DFT results

1. bare Rh(111), ordered monolayer of the carboxylic acid C12H22O2 (R-COOH → RCOO* + ½ H2, R = undec-10-enyl): BEEF-vdW on rev-vdW-DF2 geometries (remark: not checked against measurements; a small difference, which magnifies errors) differential reaction energy per molecule from 4.02 to 4.60 molecules/nm² (negative = favorable) -0.3 eV, differential reaction energy per molecule from 4.60 to 5.36 molecules/nm² (negative = favorable) -1.9 eV